Calculated properties

Q: What does rev-vdW-DF2 give for gaseous InC4H12Sb in the saturated vapor over solid In3(C2H6Sb)3(Me)6 (C2H6Sb has SMILES [CH3][Sb-][CH3]) (molecular crystal, space group P21/c, 4 formula units per primitive cell) (remark: this method missed its lab check on differences between like compounds; melting and decomposition are ignored; this method overstates metal-organics' vapor pressures, on average over tenfold; a very soft mode may overstate the entropy and pressure; this functional's sublimation energies depend on the pseudopotentials)?
A: The amount fraction at the temperature at which the equilibrium vapour pressure is 1 Torr is 0.0038.

Q: What does DD-r2SCAN give for a carbon-on-aluminum substitution in AlN (total spin moment of 1 μB in the -2 charge state and 0 μB in the -3 charge state, with a metastable structure in the -3 charge state) (remark: it has rearranged away from the named sites; one charge is never the lowest (negative U); one vibration describes it poorly; such values missed their lab check)?
A: The S (q = -2, from the q = -3 geometry) is 18, the effective phonon energy ħΩ in charge state -2, along the -2/-3 configuration coordinate is 69 meV, the S (q = -3, from the q = -2 geometry) is 40, the effective phonon energy ħΩ in charge state -3, along the -2/-3 configuration coordinate is 50 meV and the emission FWHM at 0 K for hole capture in charge state -3 is 0.44 eV.

Task: estimate the LAK on r2SCAN geometries result for Br-substituted In₂O₃ (Ia-3, 1.04% of O atoms replaced, dopant density 4.8×10²⁰ cm⁻³) (neutral dopants arranged periodically, fixed undoped r2SCAN cell, without spin-orbit interaction) (remark: not checked against measurements).
Answer: root-mean-square matrix element for electron scattering by dopants, multiplied by the cell volume, at wavevector transfer 0.54 Å⁻¹ and 0.99 eV from the band edge 22 eV Å³

Task: estimate the r2SCAN+rVV10 result for the band of the symmetric Mo-C stretch of CH3 bonded to three Mo (one mode per cell) at the reacting site after the step OMe* → O* + CH3* (earlier: OMe is adsorbed alone) on bare molybdenum (110) substrate (1.1 nm² supercell) (remark: not checked against measurements; the product may have lower forms).
Answer: integrated IR absorption intensity per cell, polarised along the surface normal 0.4 km/mol

Task: estimate the r2SCAN-D4/SMD//B3LYP-D4 result for the aqueous oxidation of the Ge-Si bond of GeH(SiH3)(OH)-SiH3 (a cluster model of SiGe) by ClO⁻ (3 further explicit waters, etchant at 1 mol/L, multistep oxidation) (remark: this method missed its lab check).
Answer: Gibbs free energy of association of the separated reactants into the reactant complex at 25 °C 16.2 kJ/mol, activation free energy from the separated reactants to the first transition state (Si–O bond formation) at 25 °C 35.6 kJ/mol, free energy of the intermediate before bond cleavage with respect to the isolated reactants at 25 °C 21.4 kJ/mol, Gibbs energy of the second transition state relative to the separated reactants (Ge-O forms, Ge-Si breaks and O-Cl breaks, 25 °C) 14.7 kJ/mol and Gibbs free energy of the product complex relative to the separated reactants at 25 °C -401.5 kJ/mol

Q: What does HSE06 on r2SCAN geometries give for an O atom (of a hydroxyl; neighbours Ga at 1.90 Å (which has 4 O), Ga at 1.95 Å (5 O); H at 1.002 Å; 1.0 Å from the defect) at interstitial H (charge +1; as a hydroxyl; nearest metals Ga at 2.2 Å, Ga at 2.4 Å, Ga at 2.5 Å, In at 2.9 Å and Ga at 3.3 Å) in amorphous indium gallium oxide with an atomic In:Ga ratio of 1:2 (remark: such values missed their lab check; a learned potential made the glass; the sign means little, as η is near 1)?
A: The ¹⁷O NMR quadrupolar coupling parameter C_Q is 4.96 MHz and the EFG asymmetry parameter η is 0.90.

Q: What does optB88-vdW//rev-vdW-DF2 give for the reaction Hf(MeCp)2(NH2)* + H* → Hf(MeCp)(NH2)* + MeCpH* on Hf/N-terminated HfN(100) (MeCpH: 1-methylcyclopentadiene) (remark: the same calculation in rev-vdW-DF2 missed its lab check; the saddle is only one stage's, and another may be higher; DFT didn't follow the whole path)?
A: The reaction barrier referenced to the separately adsorbed reactants is 1.28 eV.

Task: estimate the hybrid DFT (HSE06) result for Bi on Si's site next to interstitial F in diamond cubic Si (Fd-3m) (in its lowest form at each charge) (remark: the pair may not be bound).
Answer: E(2+/0) - E_VBM 0.13 eV, ∂(ε(+2/0) − E_VBM)/∂P -20 meV/GPa and pressure coefficient of EC − ε(+2/0) 2 meV/GPa

Task: estimate the HSE06 on r2SCAN geometries result for an O atom (bonded to 2 Ga and 2 Zn; to 2 Ga and 1 Zn without the defect; 2.39 Å from the defect) at interstitial H (charge -1; as H on metal; nearest metals Ga at 1.5 Å, Ga at 2.4 Å, Ga at 2.6 Å, Ga at 3.0 Å and Ga at 3.1 Å) in amorphous gallium zinc oxide with an atomic Ga:Zn ratio of 5:1 (remark: such values missed their lab check; a learned potential made the glass; usually not the lowest form at this charge).
Answer: ¹⁷O NMR quadrupolar coupling parameter C_Q -4.15 MHz

Task: estimate the r2SCAN with half a core hole result for an O atom (neighbours Zn at 1.95 Å (which has 4 O), Zn at 2.01 Å (4 O), Zn at 2.02 Å (4 O), In at 2.28 Å (6 O)) in amorphous indium zinc oxide with an atomic In:Zn ratio of 1:3 (pristine, quenched model 5, 1 eV broadening, energies calibrated against the measured ZnO peak) (remark: such values missed their lab check; a learned potential made the glass).
Answer: oxygen K-edge photoabsorption onset (defined by σ reaching 0.25 Mb) 531.85 eV, centroid energy of the O K-edge absorption spectrum between 528 and 548 eV 538.64 eV, 1st peak energy in O K-XANES (of 4 peaks) 534.1 eV, energy of the 2nd of 4 maxima in the oxygen K-edge X-ray absorption spectrum 537.2 eV, O K-edge absorption peak energy (3rd of 4 peaks) 539.5 eV and photon energy of the 4th of 4 absorption maxima at the oxygen K edge 546.0 eV

Q: What does PBE0-D3(BJ)/SMD//B3LYP-D4 give for the aqueous cleavage of the Ge-H bond of Ge(GeH3)3-H (a cluster model of germanium) by water (helped by NH3) (3 further explicit waters, etchant at 1 mol/L, direct path with no adduct) (remark: this method missed its lab check; the change with temperature is unreliable; ωB97M-V's barriers for Ge and SiGe are far above those from measured etch rates)?
A: The per-bond log10 TST rate (rate in s⁻¹) for 1 M etchant at T = 80 °C is -8.8.

Q: What does BEEF-vdW on rescaled rev-vdW-DF2 geometries give for N-terminated ε-TaN(101̄1) with one Ta atom 0.6 Å below the surface replaced by Mo (remark: the same calculation in rev-vdW-DF2 missed its lab check on pure metals)?
A: The substitution energy E_sub (Mo on the Ta site, elemental solid reference states) is 1.00 eV and the segregation energy ΔE_seg referenced to a like site 3.7 Å beneath the surface (negative values favour this site) is -1.00 eV.

Q: What does RPBE ΔSCF on r2SCAN+rVV10 geometries give for a C atom (in C3H9Si; bonded to 3 H and Si; one of 3 alike) of the adsorbed product of the step SiMe3(NMe2) → SiMe3* + NMe2* on bare Rh(111) slab (θ = 1.01 nm⁻²) (remark: its lab check passed, but had no case like this; the product may have lower forms)?
A: The C 1s binding energy (referenced to the Fermi level, calibrated to one measured line) is 283.33 eV.

Task: estimate the LAK on r2SCAN geometries result for a Ga atom (bonded to 4 O; to 5 O without the defect; 2.10 Å from the defect) at an O vacancy (charge +2; the missing O was bonded to 3 Ga; nearest metals Ga at 1.6 Å, Ga at 2.0 Å, Ga at 2.1 Å, Ga at 3.6 Å and Ga at 3.6 Å) in non-crystalline Ga₂O₃ (remark: such values missed their lab check; a learned potential made the glass; includes a lasting rearrangement of the glass).
Answer: ⁷¹Ga NMR quadrupolar coupling parameter C_Q 13.2 MHz

Q: What does r2SCAN+rVV10 give for the reaction Ni* + NMe3(g) → Ni(NMe3)* at the added Ni atom (originally bonded to 4 Cl) on NiCl₂(101̄4) with a single NiCl₂ unit added (surface unit cell of 1.44 nm²) (remark: not checked against measurements)?
A: The reaction energy of the ligand's uptake is -2.09 eV.

Task: estimate the r2SCAN with half a core hole result for an O atom (neighbours Ga at 1.83 Å (which has 4 O), Zn at 1.88 Å (4 O), Zn at 2.02 Å (4 O)) in a-InGaZnO₄ (cooling rate 3 K/ps) (pristine, quenched model 7, 1 eV broadening, energies calibrated against the measured ZnO peak) (remark: not checked against measurements; a learned potential made the glass).
Answer: O K-edge absorption cross section at the 1st of 3 peaks 1.08 Mb, O K-edge XAS intensity at the top of peak 2 of 3 (as a cross section) 1.06 Mb and σ_peak (O K-edge XAS, peak 3 of 3) 0.67 Mb

Q: What does r2SCAN+rVV10 give for zinc blende Al0.75Sc0.25N with Mg on 2.08% of the cation sites and Hf on 2.08% of the cation sites (stress-free, one quasi-random Al34Sc12HfMgN48 cell) (remark: the same calculation in HSE06 missed its lab check)?
A: The calculated band-gap energy (counting any defect levels) is 3.01 eV.

Q: What does HSE06 ΔSCF give for a Ga atom (bonded to 3 N at 1.91 to 1.94 Å and 1 Cl at 2.19 Å; bonded to the added Cl; 1.1 Å into the GaN from the interface at the Ga face (0001) of GaN) at a Ga dangling bond (backed by three N) with added Cl (charge 0; 0.1 Å into the GaN from the interface at the Ga face (0001) of GaN) in a stack of (0001) GaN capped with Al₂SiO₅ (remark: atoms' shifts narrowly missed their lab check; one small model of the interface; includes a wider rearrangement of the stack)?
A: The Ga 2p binding energy shift referenced to the average in the interior of defect-free GaN is 0.53 eV.

Q: What does ωB97M-V/SMD//B3LYP-D4 give for OH⁻-induced Ge–O bond breaking in the oxidized-SiGe model compound Ge(OH)₂F-OSiH₃ in water (explicit solvation by 3 further H2O, 1 mol dm⁻³ etchant, by an associative mechanism) (remark: this method missed its lab check; no saddle was found, so a constrained structure stands in for it; in ωB97M-V/SMD it lies below a neighboring minimum, so is no barrier from that side)?
A: The activation free energy from the separated reactants to the first transition state (Ge–O bond formation) at 25 °C is -8.3 kJ/mol.

Q: What does HSE06 on r2SCAN geometries give for an H atom (neighbours In at 1.85 Å (which has 5 O), In at 1.92 Å (5 O); nearest O at 2.82 and 2.83 Å) at an O vacancy holding one H (charge -1; as H on metal; the missing O was bonded to 2 In and 1 Ga; nearest metals In at 1.9 Å, In at 2.0 Å, Ga at 2.8 Å, In at 3.4 Å and In at 3.4 Å) in amorphous In-Ga oxide (In:Ga = 2:1) (remark: such values missed their lab check, which had only other elements; a learned potential made the glass; it may ionize in a larger cell; metals trap two of the electrons, and in HSE06 such forms are almost never as stable as charge +1; includes a lasting rearrangement of the glass)?
A: The ²H QCC (C_Q) is 0.069 MHz and the EFG asymmetry parameter η is 0.12.

Q: What does HSE06-D3(BJ)//r2SCAN+rVV10 give for the reaction H2O(g) → OH* + H* (dissociative adsorption; OH goes to the In atom and H to the As atom) at a threefold atom at the trench's edge and the dimer atom that it bears (bare In and bare As) on clean InAs(001)-(2×4)β2 (surface cell area 2.96 nm²) (remark: not checked against measurements)?
A: The adsorption energy before reaction, E(adsorbed) − E(separated) is -0.77 eV and the overall reaction energy, from the separated reactants to the product is -0.14 eV.

Q: What does binary-encounter-Bethe (BEB) theory on G0W0 levels//ωB97X-D3(BJ) give for gaseous RuI2(CO)2 (name: dicarbonyldiiodoruthenium) (remark: not checked against measurements)?
A: The maximum total EI cross section is 22.0 Å² and the electron energy at the ionization cross section maximum is 66 eV.

Q: What does HSE06 on r2SCAN geometries give for an In atom (bonded to 6 O; 3.81 Å from the defect) at interstitial H (charge -1; as H on metal; nearest metals In at 1.8 Å, Ga at 2.3 Å, In at 2.9 Å, In at 2.9 Å and In at 3.7 Å) in amorphous mixed oxide of indium, gallium and zinc in the atomic proportions 10:1:1 (remark: such values missed their lab check, which had only other elements; a learned potential made the glass; usually not the lowest form at this charge)?
A: The C_Q(¹¹⁵In) is 115 MHz.

Q: What does DFT (r2SCAN) give for a carbon-on-arsenic substitution in AlAs (charge -1, Td symmetry, local vibrational mode: the 3rd highest of 4, mostly of atoms other than the defect's C, degenerate, in a phonon gap) (remark: its lab check passed, but had no case like this)?
A: The harmonic wavenumber ν̃ is 287 cm-1 and the harmonic mode frequency ω (64-site supercell, Brillouin zone sampled at one point) is 288 cm-1.

Task: estimate the DFT (LDA) result for La/F co-substituted polar orthorhombic Hf₀.₅Zr₀.₅O₂, La at 3.12% of the cation sublattice and F at 1.56% of the anion sublattice (σ = 0, Zr₁₆Hf₁₅LaO₆₃F SQS (one configuration), homogeneous P reversal through P4_2/nmc) (remark: not checked against measurements).
Answer: energy barrier to polarisation reversal, ΔEb 52.0 meV per formula unit, energy difference between the reversed and initial states at fixed dopant positions 3.0 meV per formula unit and spontaneous polarization Ps (half the switched charge along c) 54.0 μC/cm2

Q: What does hybrid DFT (HSE06) give for V_Al defect in the interface region of Al₂O₃ on Al₀.₂₅Ga₀.₇₅N(0001) (Al₀.₂₅Ga₀.₇₅N (0001̄) N-face against Al₂O₃, interface 2, 4.1 Å into Al₀.₂₅Ga₀.₇₅N, site bonded to 4 N) (remark: one site in one model; this method missed its lab check)?
A: The a_iso (14N, atom with the most spin, q = -2) is 39.0 MHz.

Task: estimate the PBEsol on r2SCAN+rVV10 geometries result for perovskite CaTiO3 with 1 Na for Ca and 1 F for O in 8 formula units (lowest arrangement found, stress-free, space group Pm, pseudocubic axes a ≤ b ≤ c) (remark: this method missed its lab check).
Answer: ε∞ along a 6.08, electronic dielectric constant ε∞ along b 5.81 and c-axis electronic dielectric constant 5.98

Q: What does hybrid DFT (HSE06) give for an Al vacancy in the interfacial region of pseudomorphic Al₀.₂₅Ga₀.₇₅N on GaN(0001) (Ga-polar (0001) GaN/Al₀.₂₅Ga₀.₇₅N interface 1, 1.6 Å into the Al₀.₂₅Ga₀.₇₅N, site with 4 N bonds) (remark: one site in one model; this method missed its lab check)?
A: The ε(0/-1) − E_VBM, GaN is 1.43 eV, the (0/-1) charge transition level below the CBM of GaN is 1.78 eV, the ε(0/-1) − E_VBM, Al₀.₂₅Ga₀.₇₅N is 1.63 eV, the (0/-1) charge transition level below the CBM of Al₀.₂₅Ga₀.₇₅N is 2.08 eV, the ε(-1/-2) − E_VBM, GaN is 1.79 eV and the (-1/-2) charge transition level below the CBM of GaN is 1.42 eV.

Q: What does PBE0-D3(BJ) on r2SCAN+rVV10 geometries give for the reaction Hf-O + NH3 → Hf-NH2 + H-O of one molecule with one Hf-O bond in glassy HfAl₂O₅ (single 3.89 Å bond chosen for low ETS, 6 O around the attacked Hf, 1 Al and 2 Hf around the leaving O, whose other bonds make 64°, 67° and 134° with this one) (remark: a learned potential made the glass)?
A: The calculated band gap at Γ of the host cell before the molecule is added is 6.34 eV and the calculated Γ-point electronic gap of the cell in the initial state (molecule in place, not yet reacted) is 6.55 eV.

Task: estimate the hybrid DFT (HSE06) result for a beryllium divacancy in wurtzite BeO (P6₃mc) (most stable configuration of each charge state) (remark: not checked against measurements).
Answer: defect relaxation volume for q = 0 5.0 Å^3, strain derivative of the formation energy in charge state 0 under tensile biaxial strain in the (001) plane -102 meV/%, minimum ∂E_form/∂ε over orientations, uniaxial tension along [100] with lateral relaxation, charge state 0 -76 meV/% and dE_f/dε for uniaxial stress ∥ [100] (ε > 0 in tension, q = 0, max. over orientations) 26 meV/%

Task: estimate the DFT (r2SCAN) result for an O atom (bonded to 2 Ga and 2 Zn; 2.99 Å from the defect) at interstitial H (charge +1; as a hydroxyl; nearest metals Zn at 2.2 Å, Zn at 2.5 Å, Ga at 2.7 Å, Zn at 2.7 Å and Ga at 2.8 Å) in amorphous gallium zinc oxide with an atomic Ga:Zn ratio of 1:1 (remark: such values missed their lab check; a learned potential made the glass; includes a lasting rearrangement of the glass; the sign means little, as η is near 1).
Answer: ¹⁷O NMR quadrupolar coupling parameter C_Q -2.91 MHz and EFG asymmetry parameter η 0.91

Task: estimate the HSE06 ΔSCF on r2SCAN geometries result for a pair made of a calcium-on-hafnium substitution and the copper interstitial in baddeleyite-type HfO₂ (charge +1, atom: O with 1 Cu at 1.82 Å, 2 Hf at 2.11 to 2.19 Å and 1 Ca at 2.32 Å, 1.8 Å from the defect) (remark: such values missed their lab check).
Answer: O 1s binding energy shift with respect to the corresponding site in the pristine bulk 0.84 eV and O 1s core-level binding energy shift relative to the average over O sites in the perfect crystal 0.58 eV